Mg7Si8O22(O2) [C2/m], (110) surface by DFT-r2SCAN -> specific surface energy 1.05 J/m^2
NaCu2S2 [P-3m1], (0001) surface by DFT-r2SCAN -> work function Φ 5.43 eV